Simulation summary

Within r2SCAN, Hf solute at the Σ5(310)[001] STGB in fcc Cu (on the most open Cu site of the GB, 1 solute/0.81 nm²) (remark: this method missed its lab check) is found to have a segregation energy from a substitutional site in bulk Cu (negative if bound) of -1.52 eV.